DFT results

According to DFT (LDA), Mn6InGaC2 (Fm-3m, #225) (spins ferromagnetic) (remark: doubtful: it includes the strain energy of another functional's geometry) has a formation energy of 0.0 eV per atom. According to MACE-MPA-0 (machine-learned potential), KLaZr2O6 (Amm2, #38) has a formation energy of -3.3 eV per atom. According to r2SCAN+D3(BJ)-ATM+SOC, Sn3S5Se (P3m1, #156) (remark: doubtful: it includes the strain energy of another functional's geometry) has a formation energy of -0.5 eV per atom. At the DFT-PBEsol level, RuNiGe4 (R-3m) shows a formation energy of -0.2 eV per atom. At the DFT-PBE level, BiP (F-43m) shows a formation energy of 0.3 eV per atom. According to MACE-MPA-0 (machine-learned potential), ZrTaSiN (R3m, #160) has a formation energy of -0.8 eV per atom. According to DFT-PBE, CaAu2O4 (I41/a, #88) (remark: doubtful: it includes the strain energy of another functional's geometry) has a formation energy of -1.1 eV per atom. According to DFT (r2SCAN), CaCdPb (P-62m, #189) (remark: doubtful: it includes the strain energy of another functional's geometry) has a formation energy of -0.5 eV per atom. According to PET-MAD-S 1.6 (machine-learned potential), HfSnS2Se2 (Pm, #6) (remark: doubtful: it includes the strain energy of another functional's geometry) has a formation energy of -1.0 eV per atom. At the revPBE+D3(BJ) level, AuAl (P21/m) (remark: doubtful: it relaxed to a cell whose proportions differ from the given one's by over 8%) shows a formation energy of -0.4 eV per atom. Experiment gives AuAl (phase not stated) a formation enthalpy of -18.5 kcal/mol (298 K). According to RPBE, TiGeO4 (Pmn21, #31) (remark: doubtful: it includes the strain energy of another functional's geometry) has a formation energy of -2.1 eV per atom. According to PET-MAD-S 1.6+D3(BJ) (machine-learned potential), ordered InSe0.25S0.75 (P3m1, #156) has a formation energy of -0.7 eV per atom. According to TPSS, Mg2CuO2Cl2 (I4/mmm, #139) (remark: doubtful: it includes the strain energy of another functional's geometry) has a formation energy of -1.5 eV per atom. According to DFT (LDA), NiCoB2 (I-4m2) has a formation energy of -0.4 eV per atom. According to DFT (LDA), Al3B5N8 (Cm) has a formation energy of -1.2 eV per atom. According to DFT-PBEsol, TaAsO (P21/c) has a formation energy of -1.3 eV per atom. At the DFT-PBE level, ordered Sn0.5Si0.5O2 (Cc, #9) shows a formation energy of -2.0 eV per atom. At the SevenNet-l3i5 (machine-learned potential) level, CdHg3Zn2Se6 (P3m1) shows a formation energy of -0.4 eV per atom. At the PET-OMAD-S (machine-learned potential) level, a 2D slab of SnSSe shows a formation energy of -0.4 eV per atom. At the MACE-MPA-0 (machine-learned potential) level, Sc3RuC4 (Immm, #71) shows a formation energy of -0.5 eV per atom. At the DFT (r2SCAN) level, CdFeSSe (Cm) (remark: doubtful: it includes the strain energy of another functional's geometry) shows a formation energy of -0.5 eV per atom. At the DFT-PBEsol level, ZrGe2SiO8 (P1, #1) shows a formation energy of -2.3 eV per atom. According to DFT-PBE, ScTa2V (Pmm2, #25) has a formation energy of 0.3 eV per atom. According to vdW-DF-cx, ZrSiC2 (R3m, #160) has a formation energy of 0.0 eV per atom.